When V₃AlSr₆Ba₂O₁₆ (P1̄, #2) is calculated with r2SCAN+U, the volume per atom is 13.5 Å^3/atom.
We ran r2SCAN on CaCdHf2O6 (P21/m) and found that its volume per atom is 12.6 Å^3/atom.
We ran r2SCAN on Lu7Pt16Cu8Be (Cm) and found that its volume per atom is 15.9 Å^3/atom.
We ran r2SCAN+rVV10 on Cs2AgAsTe4 (Fddd) and found that its volume per atom is 38.7 Å^3/atom.